- LiInP2O7 (lithium indium diphosphate) (space group P2_1, No. 4), 600 K: DFT (r2SCAN) phonon thermal conductivity along the a axis 1.6 W/m-K, lattice thermal conductivity along the b axis 1.6 W/m-K, LTC along the c-axis 1.6 W/m-K
- chalcopyrite AsGa2P: DFT (r2SCAN) ΔE_hull 3 meV/atom, cohesive energy 3.47 eV atom⁻¹, crystal density 4.75 g/cm^3
- NbTa4W (space group P4/mmm, No. 123): DFT (r2SCAN) TCR at room temperature 0.35 % per K, ρ(77 K) 2.8 μΩ·cm, electrical resistivity ρ at room temperature of a 8 nm wire oriented along the most favourable of the three axes 19 μΩ·cm, current-weighted average electron MFP ⟨ℓ⟩ at room temperature 4.1 nm, τ_Drude (300 K) 5.9 fs, electronic thermal conductivity κe at room temperature estimated using the Wiedemann-Franz law 46 W/m-K
- As3O9Sc (space group Cc, No. 9): DFT (r2SCAN) average on-site force constant of Sc 246 N/m, average on-site force constant of As 784 N/m, average on-site force constant of O 292 N/m
- KMnO4 (space group Pnma), electrons: HSE06 + spin-orbit coupling (remark: The electrons are so heavy that they may hop rather than move in bands, which the calculation assumes) Seebeck coefficient (1e+18 cm⁻³ doping, 600 K) -824 μV K⁻¹, Seebeck coefficient (1e+19 cm⁻³ doping, 600 K) -626 μV K⁻¹, Seebeck coefficient (1e+20 cm⁻³ doping, 600 K) -427 μV K⁻¹, Seebeck coefficient (1e+21 cm⁻³ doping, 600 K) -229 μV K⁻¹
- F15ScZr3 (space group R-3c, No. 167): DFT (r2SCAN) Sc RMS displacement per axis at 0 K 0.040 angstrom, Zr RMS displacement per axis at 0 K 0.032 angstrom, F RMS displacement per axis at 0 K 0.062 angstrom
- AlGaMgSe4 (space group I-4, No. 82), n-type carriers: r²SCAN + spin-orbit coupling Seebeck coefficient (1e+18 cm⁻³ doping, 300 K) -322 μV K⁻¹, Seebeck coefficient (1e+19 cm⁻³ doping, 300 K) -149 μV K⁻¹, Seebeck coefficient (1e+20 cm⁻³ doping, 300 K) -91 μV K⁻¹, Seebeck coefficient (1e+21 cm⁻³ doping, 300 K) -46 μV K⁻¹
- CdSTe4Zn4 (space group Imm2, No. 44): hybrid DFT (HSE06) ε_inf 6.94, n 2.63, birefringence 0.022, reflectivity below the band gap 0.202, electronic polarizability 43.4 Å³ per formula unit
- BaMn3O14P4 (space group P2_1/c, No. 14): r²SCAN+U and HSE06 ε_inf 2.78, ε0 − ε∞ 5.15, n 1.67, birefringence 0.027, reflectivity below the band gap 0.063, electronic polarizability 25.0 Å³ per formula unit
- Th2B2C3 (space group Pnnm), holes: r²SCAN + spin-orbit coupling (remark: The undoped crystal's own electrons and holes change the coefficient by 10 μV/K or more up to 10²¹ per cm³ at 300 K, up to 10²¹ at 600 K and up to 10²¹ at 900 K, and the second set's often at heavier doping and lower temperature too. Those values, of which some even have their sign reversed, hang on the overlap, and on giving electrons and holes the same relaxation time. r2SCAN can close a real gap. HSE06 gives these bands no gap) Seebeck coefficient (1e+18 cm⁻³ doping, 300 K) -18 μV K⁻¹, Seebeck coefficient (1e+19 cm⁻³ doping, 300 K) -18 μV K⁻¹, Seebeck coefficient (1e+20 cm⁻³ doping, 300 K) -19 μV K⁻¹, Seebeck coefficient (1e+21 cm⁻³ doping, 300 K) -13 μV K⁻¹
- Li3GaN2 (lithium gallium nitride) (space group Ia-3, No. 206): hybrid DFT (HSE06) ε_inf 4.58, n 2.14, birefringence 0.000, reflectivity below the band gap 0.132, electronic polarizability 7.09 Å³ per formula unit
- BiMgSbSr2 (space group Cmc2_1, No. 36), 600 K: r²SCAN+rVV10 phonon frequency below which 50% of the heat is carried 31 cm-1, phonon frequency below which 90% of the heat is carried 79 cm-1